DFT results

DFT-PBEsol gives LaAlSeS (Pm) a B0 of 64 GPa. DFT-HSE06 gives CaLaCoNi (Amm2) a calculated band gap Eg of 0.00 eV. DFT (LDA) predicts that Mg4SSeTe2 (R3m) has a conduction-band effective mass of 0.20 m0. DFT-PBEsol gives TaPdGe (P63mc) a calculated band gap Eg of 0.00 eV. DFT-r2SCAN predicts that ZrTaRu2 (P4/mmm) has a mean density of states in a window of roughly ±0.2 eV centred on EF of 0.744 states/eV per atom. HSE12s gives Sr2GaO4 (I4/mmm) a calculated band gap Eg of 0.00 eV. B3LYP predicts that CaSnS2 (P4/mmm) (biaxially strained by +1.5% in the (001) plane) has a strain-induced change in total energy of 3.925 meV/atom and an avg. in-plane stress (+ = tension) of 1.781 GPa. DFT-PBEsol gives Ba3AlO (Pm-3m) a lowest optical-branch frequency at the BZ center (negative for an imaginary mode) of 30.41 cm-1.